DFT results

When tetragonal Ga3La2Ca [P4/mmm, No. 123] is calculated with HISS, the calculated energy band gap is 0.00 eV.

When monoclinic Pt3SnTe8 [C2/m, No. 12] is calculated with r2SCAN+D3(BJ)-ATM, the calculated energy band gap is 0.00 eV.

We ran hybrid DFT (HSE06) on monoclinic Pb2Na2S3 [C2/m, No. 12] and found that its calculated energy band gap is 1.91 eV.

We ran hybrid DFT (HSE06) on orthorhombic SrO2 [Immm, No. 71] and found that its calculated energy band gap is 4.29 eV.